Simulation summary

* FeInO3 in R3m: r2SCAN+U+rVV10 spin-spiral energy gain over the lowest collinear state 13.2 meV per magnetic atom, spin-spiral rotation angle per unit length 359 ° per nm, spin-spiral period length 2π/q 10 Å, canting angle from collinear alignment of the spin spiral's closest spins that rotate relative to each other 61 °
* NiAlF5 in Immm: r2SCAN+U spin-spiral energy gain over the lowest collinear state 0.0 meV per magnetic atom, portion of the energy cost of twisting the magnetic order offset by frustrated couplings 100 %, canting angle from collinear alignment of the spin spiral's closest spins that rotate relative to each other 0.00 °, spin-spiral rotation angle per unit length 0 ° per nm
* ZnMnO2 in Cm: r2SCAN+U spin-spiral energy gain over the lowest collinear state 1.7 meV per magnetic atom, spin-spiral rotation angle per unit length 474 ° per nm, spin-spiral period length 2π/q 8 Å, canting angle from collinear alignment of the spin spiral's closest spins that rotate relative to each other 26 °
* MnInGaO4 in R3m: r2SCAN+U+rVV10 spin-spiral energy gain over the lowest collinear state 10.1 meV per magnetic atom, spin-spiral rotation angle per unit length 361 ° per nm, spin-spiral period length 2π/q 10 Å, canting angle from collinear alignment of the spin spiral's closest spins that rotate relative to each other 60 °